fluorine adatom on the (110) surface of molybdenum by rev-vdW-DF2 => ZPE change on adsorption 0.04 eV, net Bader charge of the adsorbate -0.73 e, work function change upon adsorption at one adsorbate per 1.12 nm² 0.01 eV, top harmonic vibrational frequency of the adsorbed species 361 1/cm
RuF₄ on Ru(0001) by rev-vdW-DF2 (remark: some starts fell apart, so it may be short-lived) => ZPE change on adsorption 0 eV, net Bader charge of the adsorbate -1.38 e, work function change upon adsorption at one adsorbate per 1.02 nm² 0.23 eV, top harmonic vibrational frequency of the adsorbed species 416 1/cm